1. O vacancy with added F near the interface of SiO₂ on the polar faces of Al₀.₂₅Ga₀.₇₅N, 1.0 Å into the amorphous SiO2 from interface 1, the metal face, (0001), of Al0.25Ga0.75N against SiO2: HSE06 (remark: one site in one model; a metastable level; this method missed its lab check) thermodynamic charge transition level ε(+1/0) referenced to the Al₀.₂₅Ga₀.₇₅N valence band maximum 3.72 eV, thermodynamic charge transition level ε(0/-1) referenced to the Al₀.₂₅Ga₀.₇₅N valence band maximum 3.31 eV
2. Si(111) surface with H termination, neutral S atom on Si's site, 1.15 nm² cell: r2SCAN+rVV10 average bond length between S in the second atomic layer and its host neighbors 2.28 Å, ⟨d(S–host)⟩ for S in atomic layer 3 2.31 Å, mean length of the S atom's bonds to the host (in the eighth atomic layer) 2.34 Å, ⟨d(S–host)⟩, top layer, site's H removed 2.33 Å
3. rhombohedral lanthanum aluminum oxide in R3̄c, No. 167, Gd-for-La substitution: DD-RSH-CAM (remark: this charge state isn't settled) nearest-neighbour distance dNN of Gd (neighbour: O), charge +2 2.34 Å, Gd displacement from the ideal lattice site, charge state +2 0.29 Å, nearest-neighbour distance dNN of Gd (neighbour: O), charge 0 2.41 Å, Gd displacement from the ideal lattice site, charge state 0 0.04 Å
4. hydroxylated α-cristobalite SiO₂(101) (single silanols, 4.9 OH/nm²), reaction O-H* + SiH3(NsBu2) → O-SiH2(NsBu2)* + H2 (first ligand exchange; NsBu2 = di-sec-butylamido), 1.63 nm² cell: HSE06-D3(BJ)//r2SCAN+rVV10 calculated gap between the highest occupied and lowest unoccupied levels of the unreacted thin slab (surface states included) 7.75 eV, ε_HOMO of the starting slab relative to the vacuum level -9.20 eV, slab LUMO energy relative to vacuum before the reaction step -1.44 eV, calculated transition-state bandgap of the thin slab with surface states included 5.43 eV, calculated thin-slab band gap including surface states after the reaction and removal of any gaseous product 5.59 eV, highest occupied level of the slab relative to the vacuum level after the reaction and removal of any gaseous product -6.50 eV
5. Si(111), with one H on each top Si atom, after 5.2 exchanges per nm² of H for Br, one impact of a neutral 25 eV Ar atom, incident along the normal, on a line that passes 0.73 Å from Br 2.2 Å above the top and 0.72 Å from Si at the top, slab at 0 K, depths below the host's highest atom, negative above it: r2SCAN molecular dynamics (remark: one trajectory, not a mean) depth z of the projectile 39.4 fs into the simulation -3.30 Å, depth z of the projectile 49.8 fs into the simulation -3.40 Å, depth z of the projectile 62.9 fs into the simulation -3.75 Å, depth z of the projectile 76.1 fs into the simulation -4.32 Å, depth z of the projectile 87.1 fs into the simulation -4.84 Å, depth z of the projectile 98.1 fs into the simulation -5.36 Å
6. aminated monoclinic HfO2(001), with 3.8 bridging NH2 and 3.8 bridging OH per nm², then modified (added HCl: 5.7 per nm²), recoil ejection of Cl from the surface, kick along the outward normal to the Cl atom, which has no covalent bonds to the surface and lies 0.08 Å below the highest atom, 1.06 nm² cell at 0 K: HSE06 on r2SCAN geometries (remark: not checked against measurements; it's an ion on the surface but leaves neutral, so this includes moving an electron) vertical dissociation energy for removing a neutral chlorine atom at fixed geometry 5.28 eV
7. the reaction COOH* → CO2* + H* on Al/Ru-terminated RuAl(110): optB88-vdW//rev-vdW-DF2 (remark: the same calculation in rev-vdW-DF2 missed its lab check) activation energy from the adsorbed reactant 0.99 eV
8. amorphous mixed oxide of indium, gallium and zinc in the atomic proportions 3:2:1, O atom (bonded to 2 In and 1 Ga; 2.56 Å from the defect) at an O vacancy (charge +2; the missing O was bonded to 1 In, 2 Ga and 1 Zn; nearest metals Zn at 2.4 Å, Ga at 2.5 Å, In at 2.8 Å, Ga at 2.9 Å and Ga at 3.5 Å): LAK on r2SCAN geometries (remark: such values missed their lab check; a learned potential made the glass) NQCC C_Q for ¹⁷O 5.18 MHz